Cs4Li4SeS3 [Cm]; PET-MAD-S 1.6 (machine-learned potential) (remark: doubtful: the cell and its end members may not have kept one structure); energy of mixing from CsLiSe and CsLiS in the Cmcm structure 0.977 meV/atom